DFT results

r2SCAN meta-GGA gives YFe4B [P6/mmm, #191] an elastic constant C11 of 262 GPa, an elastic constant C12 of 86.0 GPa, an elastic constant C13 of 89.1 GPa, an elastic constant C33 of 294 GPa and an elastic constant C44 of 84.0 GPa.